Simulation summary

C24H24O2S6 (P-1) by r2SCAN+rVV10 shifted to the HSE06 gap => α at 589 nm (direct transitions only) 3.9 per μm
Rb2VI4Cl2 (C2/m, monoclinic) by r2SCAN+U+rVV10 shifted to the HSE06 gap => α at 589 nm (direct transitions only) 11 per μm
Cs3Ca(AsO4)2 (C2/m, monoclinic) by r2SCAN shifted to the HSE06 gap => α at 589 nm (direct transitions only) 2.0 per μm
Cs2Hg2GeBr4 (I4/mmm, tetragonal) by r2SCAN+rVV10 shifted to the HSE06 gap => α at 589 nm (direct transitions only) 18 per μm
KHfCl14 (P1, triclinic) by r2SCAN+rVV10 shifted to the HSE06 gap => α at 589 nm (direct transitions only) 8.1 per μm
PbSe (P63/mmc) by r2SCAN shifted to the HSE06 gap + SOC => α at 589 nm (direct transitions only) 41 per μm
Ca3As2P (P-62m, hexagonal) by r2SCAN+rVV10 shifted to the HSE06 gap => α at 589 nm (direct transitions only) 4.0 per μm
GeHSe (Immm, orthorhombic) by r2SCAN+rVV10 shifted to the HSE06 gap => α at 589 nm (direct transitions only) 58 per μm